Calculated properties

compound & space group & case & method & remark & mean electron effective mass [electron masses] & experiment \\
\hline
RbY2TlSe4 & P-6m2 & - & LAK & - & 0.76 & - \\
CaPb2Te2Se & Immm & - & GLLB-SC & - & 0.23 & - \\
zinc-blende cadmium sulfide & F$\bar{4}$3m, #216 & +2% uniaxial strain along [110] & optB88-vdW & - & 0.10 & unstrained CdS (P63mc): electron mass = 0.2 m_e (300 K) \\
cesium iodate & R3m, #160 & - & mBJ & - & 0.65 & - \\
Cs2Rb2AgAuP2 & C2 & - & PBEsol+D3(BJ) & - & 0.46 & - \\
Mg$_3$MnO$_4$ & Cmmm, #65 & - & r²SCAN & - & 0.35 & - \\
SrZnTi$_2$N$_4$ & P4mm, #99 & - & r²SCAN & - & 0.45 & - \\
Sr$_2$UCdO$_6$ & Fm$\bar{3}$m, #225 & - & PBEsol+U & doubtful & 6.07 & - \\
Zn4O3S & I-42m & - & TASK & - & 0.23 & - \\
MgCdZnSe3 & P63mc & at 3 GPa & PBEsol & - & 0.11 & - \\
ThTlAuSe3 & Cmcm & - & LAK & - & 0.50 & - \\
antimony oxybromide & P4/nmm, #129 & +4.5% biaxial strain in the (001) plane & OFR2 & - & 0.34 & - \\
anatase (titanium dioxide) & - & - & HSE06 & - & 0.61 & electron mass = 1 m_e (anatase, single crystal) \\
CsNaBr$_2$ & P4/nmm, #129 & +0.75% biaxial strain in the (001) plane & r²SCAN & doubtful: the cell isn't fully relaxed & 0.37 & - \\
orthorhombic copper cadmium germanium sulfide & - & -0.8% uniaxial strain along [001] & PBEsol & - & 0.10 & - \\
C$_{10}$H$_{14}$O$_4$Pt & P$\bar{1}$, #2 & - & r2SCAN+D3(BJ) & doubtful & 2.67 & - \\
SrPb5Te6 & C2/m & - & mBJ & - & 0.20 & - \\
Hg$_2$Mg$_6$S$_7$Se & P3m1, #156 & - & r²SCAN & - & 0.23 & - \\
carbon dioxide & Pbcn, #60 & at 6 GPa & rVV10 & - & 0.87 & - \\
LaSiTe$_3$ & P$\bar{3}$1m, #162 & - & r2SCAN+D3(BJ) & - & 0.50 & - \\
BrI & Cmcm, #63 & - & rSCAN & - & 0.78 & - \\
hydrogen chloride & Pnma, #62 & at 6 GPa & HSE06+D3 & - & 0.56 & - \\
Cs2SnPbSe6 & P1 & +2% biaxial strain in the (001) plane, other dimensions held & r²SCAN & doubtful & 0.67 & - \\
InLiO2 & P63/mmc & - & HSE06 & - & 0.34 & - \\